{"compound": "Rb2PbSe2O8", "space_group": "No. 166", "method": "hybrid DFT (HSE06)", "formation energy from the elements [eV/atom]": -1.24}
{"compound": "FePbGe", "space_group": "P4/mbm", "method": "rSCAN", "remark": "doubtful: it includes the strain energy of another functional's geometry", "formation energy from the elements [eV/atom]": 0.29}
{"compound": "Y3Pt2Hg3", "space_group": "No. 189", "method": "TPSS", "remark": "doubtful: it includes the strain energy of another functional's geometry", "formation energy from the elements [eV/atom]": -0.84}
{"compound": "CrPt2Zn", "space_group": "No. 123", "method": "hybrid DFT (HSE06)", "formation energy from the elements [eV/atom]": -0.59}
{"compound": "Cu5Ge", "space_group": "No. 12", "method": "DFT (r2SCAN)", "formation energy from the elements [eV/atom]": 0.01}
{"compound": "Co3Pt2Cu", "space_group": "No. 12", "method": "MACE-MPA-0 (machine-learned potential)", "formation energy from the elements [eV/atom]": -0.06}
{"compound": "Ta2Ag2C", "space_group": "No. 166", "method": "DFT (PBEsol)", "formation energy from the elements [eV/atom]": -0.21}
{"compound": "ZrTiFe2Ir2Ga2", "space_group": "P-4m2", "method": "DFT (r2SCAN)", "formation energy from the elements [eV/atom]": -0.56}
{"compound": "VIr3", "space_group": "No. 139", "method": "DFT (LDA)", "formation energy from the elements [eV/atom]": -0.41}
{"compound": "HfMoNiGa5", "space_group": "No. 25", "method": "DFT (PBEsol)", "formation energy from the elements [eV/atom]": -0.30}
{"compound": "Zr3PtS6Se2", "space_group": "No. 156", "method": "r2SCAN+D3(BJ)", "formation energy from the elements [eV/atom]": -1.47}
{"compound": "Mg2Zn2S3Se", "space_group": "No. 12", "method": "DFT (PBEsol)", "formation energy from the elements [eV/atom]": -0.97}
{"compound": "ordered Cd0.5Hg0.5O", "space_group": "No. 122", "method": "DFT (r2SCAN)", "formation energy from the elements [eV/atom]": -0.70}
{"compound": "K5HF4", "space_group": "R-3m", "method": "DFT (r2SCAN)", "formation energy from the elements [eV/atom]": -2.41}
{"compound": "LaZrNO2", "space_group": "No. 51", "method": "MACE-MPA-0+D3(BJ) (machine-learned potential)", "formation energy from the elements [eV/atom]": -2.79}
{"compound": "Mo2WNi3AlGe2", "space_group": "No. 6", "method": "hybrid DFT (HSE06)", "remark": "doubtful: it includes the strain energy of another functional's geometry", "formation energy from the elements [eV/atom]": -0.08}
{"compound": "MoCo", "space_group": "No. 62", "method": "DFT (r2SCAN)", "formation energy from the elements [eV/atom]": 0.24}
{"compound": "Ba2CuO2Cl2", "space_group": "I4/mmm", "method": "DFT (PBEsol)", "remark": "doubtful: it includes the strain energy of another functional's geometry", "formation energy from the elements [eV/atom]": -2.11}
{"compound": "LaRh6Ge4", "space_group": "No. 187", "method": "rMS-RPBEl", "remark": "doubtful: it includes the strain energy of another functional's geometry", "formation energy from the elements [eV/atom]": -0.82}
{"compound": "Fr2PdH4", "space_group": "No. 139", "method": "DFT (PBEsol)", "formation energy from the elements [eV/atom]": -0.27}
{"compound": "Co2Cu2NiAl5", "space_group": "No. 2", "method": "MACE-MPA-0 (machine-learned potential)", "formation energy from the elements [eV/atom]": -0.46}
{"compound": "HfGeSi2O8", "space_group": "No. 6", "method": "hybrid DFT (HSE06)", "remark": "doubtful: it includes the strain energy of another functional's geometry", "formation energy from the elements [eV/atom]": -2.64}
{"compound": "Mg2Cd2ZnTe5", "space_group": "No. 8", "method": "DFT (LDA)", "remark": "doubtful: it includes the strain energy of another functional's geometry", "formation energy from the elements [eV/atom]": -0.46}
{"compound": "Al3S4", "space_group": "No. 215", "method": "DFT (PBEsol)", "formation energy from the elements [eV/atom]": -0.87}